First-principles data

When one triplet O2 molecule in amorphous SiOₓ with x = 1.75 (modelled as Si40O70) (at one cell's bottleneck, in a ring of 8 Si and 8 O atoms, centred 2.3 Å from the nearest atom of the undisturbed glass, closest contact O to O 2.65 Å, at the transition state) is calculated with r²SCAN+rVV10 (remark: the glass is a bond-switching model; the search can miss sites where the gas takes an electron or reacts), the harmonic vibrational frequency of the guest's highest mode with the glass atoms frozen is 1640 cm^-1, the harmonic wavenumber ν̃ of the 2nd highest guest mode in a rigid glass matrix is 210 cm^-1, the harmonic wavenumber ν̃ of the 3rd highest guest mode in a rigid glass matrix is 190 cm^-1, the 4th highest harmonic frequency of the guest (host atoms fixed) is 140 cm^-1 and the 5th highest harmonic frequency of the guest (host atoms fixed) is 80 cm^-1.